In the lab, unstrained MnN (θ, tetragonally distorted rocksalt, I4/mmm) shows an ordered moment of 3.3 μB (for Mn, 298 K, neutron powder diffraction).
Task: estimate the TM result for manganese mononitride (MnN) (space group I4/mmm) (ε_biax = -1% in the (001) plane).
Answer: average DOS within approximately ±0.4 eV of the Fermi level 0.419 states/eV per atom, maximum spin magnetic moment on a single atom 3.161 μ_B, strain energy 3.431 meV/atom and average in-plane stress (tensile positive) -6.184 GPa

Q: What does r²SCAN+D3(BJ) give for C12H8O4S4 (space group C2221) (+1.2% biaxial strain in the (001) plane)?
A: The strain energy is 0.532 meV/atom and the average in-plane stress (tensile positive) is 0.622 GPa.

Task: estimate the PET-MAD-S 1.6 (machine-learned potential) result for LaBaNaBr6 (space group P3) (ε_biax = -0.5% in the (0001) plane).
Answer: strain energy 0.208 meV/atom and average in-plane stress (tensile positive) -0.218 GPa

Task: estimate the SevenNet-0 (machine-learned potential) result for Sc4S (space group Cmce).
Answer: bulk elastic modulus 73 GPa

Task: estimate the WC result for InAl3SbAs3 (space group P3m1).
Answer: electron effective mass m* 0.07 m_0

Task: estimate the SevenNet-l3i5 (machine-learned potential) result for CuCo4Ni3 (space group C2/m) (remark: without LO-TO splitting).
Answer: highest phonon wavenumber at q = 0 (without LO–TO splitting) 343 cm⁻¹

Q: What does DFT (r2SCAN) give for Al4Hf2Y (space group I4/mmm)?
A: The average volume per atom is 20.1 Å3/atom.

Task: estimate the rev-vdW-DF2 result for WSSe (space group P-6m2) (-1% biaxial strain in the (0001) plane) (remark: doubtful).
Answer: directionally averaged hole effective mass (harmonic mean) 0.824 m_0